DFT results

* rock-salt magnesium sulphide [Fm-3m]: HSE06 computed minimum direct band gap 4.871 eV
* Ca2SSe [R3m]: r2SCAN (remark: without LO-TO splitting) top zone-centre optical mode 280 cm⁻¹